When a 5-layer stack of WS2 in AbA BcB CaC AbA BaB stacking (site letters run upward through the stack, cations lowercase and anions uppercase) is calculated with optB86b-vdW (remark: not checked against measurements), the a (constrained to the monolayer lattice constant aML) is 3.168 Å, the interlayer binding energy per unit area per interface is 25.18 meV/Å^2, the electrostatic potential step Δφ across the slab (vacuum above minus below) is -173.0 mV and the vertical electric polarisation P_2D (upwards taken as positive) is -1.532 pC/m.
We ran rev-vdW-DF2 on a bilayer of H-MoSTe (S-Mo-Te from the bottom) on WSe2 sliding from AbA BaB to AbA CbC stacking (bottom-up stacking notation, uppercase anions, strained into a commensurate 1×1 cell) (remark: not checked against measurements) and found that its lattice parameter is 3.319 Å, its change in the electrostatic potential step (top vacuum minus bottom vacuum) is -51.9 mV and its 2D ferroelectric polarization (half the magnitude of the out-of-plane dipole change per area on switching) is 0.230 pC/m.